First-principles data

| crystal | system | theory | remark | change on doping in the vacuum-level step (polarization's positive face minus polarization's negative face) [eV] |
|---|---|---|---|---|
| free-standing wurtzite (P6_3mc) ZnO(0001) slab with 7 cation layers | 2×2 cell, with 2 × (OH⁻ added on the positive face and H⁺ added on the negative face), doped with 1 In for Zn and 1 N for O per 36 Å² cell, dopants in the outermost cation layer at the polarization's negative face | r2SCAN+rVV10 | not checked against measurements; sensitive to the arrangement of H | -0.39 |